Formula	Symmetry	Theory	Volume [Å³ per atom]
Pt$_{5}$In	Cmmm	BEEF-vdW	16.6
lithium ruthenate	C2/m	r2SCAN	8.7